DFT results

compound, method, valence offset (film less substrate) [eV], conduction offset (film less substrate) [eV]
hexagonal molybdenum ditelluride (0001)/rhombohedral antimony telluride (0001) heterostructure, r2SCAN+rVV10 with HSE06 band edges, -0.527, 0.470
tetragonal tin dioxide (110)/orthorhombic chromium sulfide bromide (001) heterostructure, r2SCAN+rVV10 with HSE06 band edges, -2.08, -0.963